Calculated properties

The reaction C2H5S* → C2H5* + S* at a full inhibitor layer of diethyl disulfide (bound by Et2S2 → 2 C2H5S*; 2.7 per nm²) on bare Cu(111) (1.48 nm² cell) was studied in r²SCAN+rVV10, where its dTS(S–C) of the bond cleaved in the reaction equals 2.46 Å, its lower bound on the imaginary frequency of the transition state equals 319 cm⁻¹ and its zero-point correction to the energy barrier (ΔZPE‡) equals -0.06 eV.